Calculated properties

At the rev-vdW-DF2 level, an ordered monolayer of the carboxylic acid C12H24O3 (R-COOH → RCOO* + ½ H2, R = 11-hydroxyundecyl) on bare Ag(111) substrate (5.56 molecules per nm², 2 per cell) (remark: this kind of calculation missed its lab check; such tilts were far too large) shows a mean tilt of the tails from the surface normal of 26.5 degrees.
According to rev-vdW-DF2, an ordered monolayer of the carboxylic acid C9H18O2 (R-COOH → RCOO* + H*, R = octyl, H* on a surface anion) on bare anatase TiO2(101) slab (5.17 molecules per nm², 2 per cell) (remark: this kind of calculation missed its lab check; such tilts were far too large) has a mean tilt of the tails from the surface normal of 28.5 degrees.
At the rev-vdW-DF2 level, an ordered monolayer of the amine C18H39N (R-NH2 → RNH2*, R = octadecyl) on bare Au(111) substrate (3.92 molecules per nm², 2 per cell) (remark: this kind of calculation missed its lab check; such tilts were far too large; without the herringbone reconstruction; not every molecule is bonded to the surface) shows a mean tilt of the tails from the surface normal of 47.5 degrees.